Computed values

PW91 predicts that SnSi3S8 in C2 has a hole effective mass (harmonic mean over directions) of 1.698 m_0.
HSE06@PBE predicts that a sheet of HfZrS2Se2 (+1% biaxial strain in its plane) has a calculated smallest valence-to-conduction band gap at the same k-point of 1.732 eV.
PBEsol gives barium calcium titanium oxide (BaCa2Ti3O9) in Cmmm ((100) plane strained biaxially by +1.5%) a ΔE vs. the undeformed cell of 5.443 meV atom⁻¹ and an average in-plane stress (σ_xx + σ_yy)/2 (tensile > 0) of 5.120 GPa.
PBE predicts that Pt2GeSi in Pmc21 has a maximum distance from Pt to its first-shell neighbors of 2.986 angstrom.
r2SCAN gives ZrSi2O6 in C222 (remark: doubtful: it includes the strain energy of another functional's geometry) a heat of formation of -3.17 eV per atom.
WC gives the Mn-Co-Pt-Ni compound MnCoPtNi in Imma ((001) plane strained biaxially by -2%) a net spin moment of 1.14 μ_B/atom.
r2SCAN gives yttrium lutetium scandium oxide (YLu2ScO6) in R3 ((11-20) plane strained biaxially by -0.5%) a ΔE vs. the undeformed cell of 0.758 meV atom⁻¹ and an average in-plane stress (σ_xx + σ_yy)/2 (tensile > 0) of -1.246 GPa.
r2SCAN predicts that the Ta-W compound TaW6 in C2/m ((001) biaxial strain, ε_∥ = -3.6%, ε_⊥ = 0) (remark: doubtful) has a ΔE vs. the undeformed cell of 101.2 meV atom⁻¹.
MACE-MPA-0 (machine-learned potential) predicts that HfW2CN2 in P-3m1 has a heat of formation of -0.62 eV per atom.
PBE gives Sn3Si2C3 in Amm2 an average volume per atom of 18.5 Å^3/atom.
PBE gives indium iron oxide (InFeO3) in Pm-3m (same cell size and shape as LaFeO3) a density of states within about 0.2 eV of the Fermi energy of 0.474 states/eV per atom, a near-E_F spin polarization of -43.64 % and a maximum site-projected spin moment of 2.623 μ_B.
PBEsol predicts that zirconium disulfide in P21/c ((001) plane strained biaxially by +1.2%) has an a-axis lattice constant of 6.116 angstrom, a unit-cell parameter b of 6.422 angstrom, a cell length c of 6.232 angstrom, a theoretical density of 4.278 g/cm3, an avg. NN distance r_NN of 2.536 angstrom and a minimum distance from Zr to its nearest neighbors of 2.500 angstrom. When unstrained ZrS2 (C6 (CdI2 type), P-3m1) is measured, the density is 3.87 g/cm³ (298 K).